When rutile GeO2 (space group P4_2/mnm, No. 136) (carriers: electrons) is calculated with a model fitted to full electron-phonon transport (PBEsol, on bands fitted to HSE06's), the n-type PF_max (averaged over directions, model fitted to full electron-phonon matrix elements) is 6.0 μW/(cm K²). We ran a model fitted to full electron-phonon transport (PBEsol, on bands fitted to HSE06's) on hexagonal Ba1 Li1 P1 (space group P6_3/mmc, No. 194) (carriers: electrons) and found that its n-type PF_max (averaged over directions, model fitted to full electron-phonon matrix elements) is 14 μW/(cm K²). When rhombohedral Se2 Sm1 Tl1 (space group R-3m, No. 166) (carriers: both) is calculated with a model fitted to full electron-phonon transport (PBEsol, on bands fitted to HSE06's), the n-type PF_max (averaged over directions, model fitted to full electron-phonon matrix elements) is 15 μW/(cm K²) and the highest direction-averaged hole power factor (PF), modeled by a fit to full matrix elements is 3.5 μW/(cm K²). When tetragonal In1 Rb1 Te2 (space group I4/mcm, No. 140) (carriers: electrons) is calculated with a model fitted to full electron-phonon transport (PBEsol, on bands fitted to HSE06's), the n-type PF_max (averaged over directions, model fitted to full electron-phonon matrix elements) is 5.1 μW/(cm K²).